DFT results

Compound, Space group, Method, Result, experimental value
Cu5Fe3S6Cl2, "I-43m, cubic", r²SCAN, density 4.24 g/cm³; energy above competing phases -10 meV/atom; cohesive energy 3.93 eV/atom, -
CrVO4-type titanium(III) orthophosphate, -, r2SCAN+U, density 3.50 g/cm³; energy above competing phases -45 meV/atom, -
V2CrB6, "P6/mmm, hexagonal", r²SCAN, density 5.20 g/cm³; energy above competing phases 6 meV/atom; cohesive energy 6.18 eV/atom; states at Fermi level 0.40 per eV per atom, -
L12 FePd3, Pm-3m, GGA-PBE, density 10.58 g/cm³; energy above competing phases -36 meV/atom; cohesive energy 4.11 eV/atom; states at Fermi level 0.66 per eV per atom, -
AsBr2Cl5, P21, r2SCAN+D4, density 2.58 g/cm³, -
KCoO2, "P4/nmm, tetragonal", r2SCAN+U, density 3.78 g/cm³, "density = 3.65 g/cm³ (tetragonal, powder, directly measured, not X-ray density)"
OH2BrCl3, "Cm, monoclinic", r²SCAN, density 1.99 g/cm³; energy above competing phases 48 meV/atom, -
sodium hexabromoplatinate, "P-31m, trigonal", r2SCAN+rVV10, density 4.48 g/cm³; cohesive energy 2.89 eV/atom, -
LiRhV2O6, Pnnm, r²SCAN, density 5.45 g/cm³; energy above competing phases 134 meV/atom; cohesive energy 5.43 eV/atom; states at Fermi level 0.36 per eV per atom, -
TiRh, "Cmmm, orthorhombic", r²SCAN, density 8.49 g/cm³; cohesive energy 5.88 eV/atom; states at Fermi level 0.84 per eV per atom, TiRh (phase not stated): density = 8.31 g/cm³
walstromite (BaCa2Si3O9), -, r²SCAN, density 3.71 g/cm³; energy above competing phases -8 meV/atom; cohesive energy 6.33 eV/atom, "density = 3.67 g/cm³ (walstromite, given as specific gravity)"
Ba2CuFeO6, "P4/mmm, tetragonal", r²SCAN, density 6.62 g/cm³; cohesive energy 4.81 eV/atom; states at Fermi level 0.539 per eV per atom, -
Ba4CoO5, "Cmcm, orthorhombic", r²SCAN, density 5.94 g/cm³; energy above competing phases 53 meV/atom; cohesive energy 5.15 eV/atom, -
L10 TaIr, -, GGA-PBE, density 19.24 g/cm³; energy above competing phases -10 meV/atom; cohesive energy 8.33 eV/atom; states at Fermi level 0.73 per eV per atom, -
Rb2PtS2, "Immm, orthorhombic", r2SCAN+rVV10, density 5.54 g/cm³; energy above competing phases -117 meV/atom; cohesive energy 3.89 eV/atom, -
CsPdPb4, "I4/mcm, tetragonal", r²SCAN, density 8.23 g/cm³; energy above competing phases 17 meV/atom; cohesive energy 2.95 eV/atom; states at Fermi level 0.44 per eV per atom, -